{"compound": "O6SbScZn2", "space_group": "R3, no. 146", "method": "HSE06", "net magnetic moment [μB per atom]": 0.00}
{"compound": "N3Y2Zr", "space_group": "Immm, no. 71", "method": "r²SCAN", "shear modulus [GPa]": 147, "Young's modulus [GPa]": 354}
{"compound": "MoNb2Ti3", "space_group": "C2/m, no. 12", "system": "spin-orbit: if heavy", "method": "r²SCAN", "phonon-limited resistivity at 300 K along the best direction in r2SCAN, with any correction for spin-orbit coupling [μΩ cm]": 54.36, "ratio of the highest to the lowest resistivity by direction in r2SCAN, with any correction for spin-orbit coupling": 1.66, "phonon-limited resistivity at 77 K by Ziman's formula in r2SCAN, with any correction for spin-orbit coupling [μΩ cm]": 10.62, "rise of the phonon-limited resistivity with temperature at 300 K in r2SCAN, with any correction for spin-orbit coupling [% per K]": 0.363, "Drude lifetime of the electrons at 300 K in r2SCAN, with any correction for spin-orbit coupling [fs]": 4.8, "plasma energy in r2SCAN [eV]": 3.79}
{"compound": "PdAg5", "space_group": "Cmmm", "method": "r²SCAN", "net magnetic moment [μB per atom]": 0.00}
{"compound": "rock-salt OSr", "space_group": "Fm-3m, no. 225", "method": "an optimally tuned hybrid (PBE-based)", "tuned share of exact exchange at short range [%]": 26.5, "spread of the Wannier function that it's tuned on [Å²]": 1.36}
{"compound": "SmMg2Ga4", "space_group": "Immm", "system": "(013) surface", "method": "r²SCAN", "work function [eV]": 3.81}
{"compound": "Heusler MgYZn2(110) surface", "method": "r²SCAN", "surface energy [J/m²]": 1.23}
{"compound": "AlC2Cr3", "space_group": "P63/mmc, no. 194", "method": "r²SCAN", "density [g/cm³]": 5.26, "energy above competing phases [meV/atom]": 34, "cohesive energy [eV/atom]": 4.94, "states at Fermi level [per eV per atom]": 0.59}
{"compound": "HgTe4Zn3", "space_group": "Pmn21, no. 31", "method": "r2SCAN+rVV10", "remark": "without LO-TO splitting", "highest zone-center phonon frequency [cm⁻¹]": 188}
{"compound": "rock-salt TiC", "space_group": "Fm-3m", "method": "r2SCAN, harmonic", "lowest optical phonon at Γ (negative if imaginary) by r2SCAN [cm⁻¹]": 511, "highest phonon at Γ without the LO shift by r2SCAN [cm⁻¹]": 511, "lowest phonon among the waves that double the cell (negative if imaginary) by r2SCAN [cm⁻¹]": 255, "most imaginary phonon (negative, or 0 if there is none) by r2SCAN [cm⁻¹]": 0, "top of the phonon spectrum by r2SCAN [cm⁻¹]": 743, "mean phonon frequency by r2SCAN [cm⁻¹]": 450}
{"compound": "NTi2Zn", "space_group": "Cmcm, no. 63", "method": "r²SCAN", "spin polarisation of the current, negative for the minority spin [%]": 0.00, "lowest plasma frequency of any direction [eV]": 2.42, "highest plasma frequency of any direction [eV]": 3.71, "resistivity times mean free path [10⁻¹⁶ Ω m²]": 17.4, "resistivity times mean free path, along the best axis [10⁻¹⁶ Ω m²]": 10.9, "resistivity times mean free path, along the worst axis [10⁻¹⁶ Ω m²]": 30.7}
{"compound": "Ba6O8Zr", "space_group": "Fm-3m, no. 225", "method": "an optimally tuned hybrid with spin-orbit coupling", "calculated band gap [eV]": 4.77}
{"compound": "B5Pr2", "space_group": "C2/c, no. 15", "method": "r2SCAN, with independent particles", "film's extinction coefficient k at 193 nm": 1.83, "film's refractive index n at 193 nm": 1.86, "thickness for an optical density of 3 at 193 nm [nm]": 58}
{"compound": "Cu2HgSSiTe3", "space_group": "Cm, no. 8", "method": "r2SCAN+rVV10", "lattice thermal conductivity along a at 300 K by the Boltzmann equation in r2SCAN [W/(m K)]": 1.47, "lattice thermal conductivity along b at 300 K by the Boltzmann equation in r2SCAN [W/(m K)]": 1.37, "lattice thermal conductivity along c at 300 K by the Boltzmann equation in r2SCAN [W/(m K)]": 1.22, "free path beyond which half of the heat is carried at 300 K by the Boltzmann equation in r2SCAN [nm]": 27.5, "mean lattice thermal conductivity with one isotope of each element at 300 K by the Boltzmann equation in r2SCAN [W/(m K)]": 1.30, "share of the heat-carrying phonons' scattering that is by four-phonon collisions at 300 K by the Boltzmann equation in r2SCAN [%]": 21.1}
{"compound": "Al4HfNi2Zn(101) surface", "space_group": "I4/mmm, no. 139", "system": "without spin polarization", "method": "r²SCAN", "work function [eV]": 4.64}
{"compound": "Cs2HfS3", "space_group": "Cmcm, no. 63", "system": "temperature: 100", "method": "Boltzmann equation in r2SCAN+rVV10", "mean lattice thermal conductivity at 100 K by the Boltzmann equation in r2SCAN [W/(m K)]": 1.85, "lattice thermal conductivity in its worst direction at 100 K by the Boltzmann equation in r2SCAN [W/(m K)]": 1.28, "ratio of the best direction's lattice thermal conductivity to the worst's at 100 K by the Boltzmann equation in r2SCAN": 2.14, "mean width of the phonons, as a share of their frequency, at 100 K by the Boltzmann equation in r2SCAN [%]": 1.65, "share of the lattice thermal conductivity that is tunnelling between modes at 100 K by the Boltzmann equation in r2SCAN [%]": 3.17}
{"compound": "P2S6SbTl", "space_group": "P21, no. 4", "method": "r2SCAN+rVV10", "lattice thermal conductivity along a at 300 K by the Boltzmann equation in r2SCAN [W/(m K)]": 0.59, "lattice thermal conductivity along b at 300 K by the Boltzmann equation in r2SCAN [W/(m K)]": 0.51, "lattice thermal conductivity along c at 300 K by the Boltzmann equation in r2SCAN [W/(m K)]": 0.58, "free path beyond which half of the heat is carried at 300 K by the Boltzmann equation in r2SCAN [nm]": 30.7, "mean lattice thermal conductivity with one isotope of each element at 300 K by the Boltzmann equation in r2SCAN [W/(m K)]": 0.56, "share of the heat-carrying phonons' scattering that is by four-phonon collisions at 300 K by the Boltzmann equation in r2SCAN [%]": 14.5}
{"compound": "FeSbTe", "space_group": "P21/c", "method": "Boltzmann equation in r2SCAN+rVV10", "share of the lattice thermal conductivity that is tunnelling between modes at 300 K by the Boltzmann equation in r2SCAN [%]": 0.79, "ratio of the best direction's lattice thermal conductivity to the worst's at 300 K by the Boltzmann equation in r2SCAN": 1.23, "lattice thermal conductivity in its worst direction at 300 K by the Boltzmann equation in r2SCAN [W/(m K)]": 15.10, "mean width of the phonons, as a share of their frequency, at 300 K by the Boltzmann equation in r2SCAN [%]": 0.45, "mean lattice thermal conductivity at 300 K by the Boltzmann equation in r2SCAN [W/(m K)]": 17.14}
{"compound": "B4DyHf", "space_group": "P6/mmm, no. 191", "method": "anisotropic Eliashberg theory in r2SCAN", "superconducting temperature by anisotropic Eliashberg theory in r2SCAN [K]": 0.0}
{"compound": "Cu2GeHgSTe3(110) surface", "space_group": "Cm, no. 8", "method": "r2SCAN+rVV10", "surface energy [J/m²]": 0.48}
{"compound": "AlGa3O6", "space_group": "P-1, no. 2", "method": "Boltzmann equation in r2SCAN", "share of the lattice thermal conductivity that is tunnelling between modes at 300 K by the Boltzmann equation in r2SCAN [%]": 2.79, "ratio of the best direction's lattice thermal conductivity to the worst's at 300 K by the Boltzmann equation in r2SCAN": 1.32, "lattice thermal conductivity in its worst direction at 300 K by the Boltzmann equation in r2SCAN [W/(m K)]": 13.25, "mean width of the phonons, as a share of their frequency, in r2SCAN at 300 K [%]": 1.1, "mean lattice thermal conductivity at 300 K by the Boltzmann equation in r2SCAN [W/(m K)]": 15.73}
{"compound": "stillwellite-type BNdO5Si", "space_group": "P31, no. 144", "method": "r2SCAN+rVV10", "shear modulus [GPa]": 83, "Young's modulus [GPa]": 213}
{"compound": "HgLiO4V", "space_group": "P-421m, no. 113", "method": "r2SCAN+U", "volume [Å³ per atom]": 13.8}
{"compound": "Rb2S4Te", "space_group": "C2/m, no. 12", "method": "HSE06", "formation energy [eV per atom]": -0.66}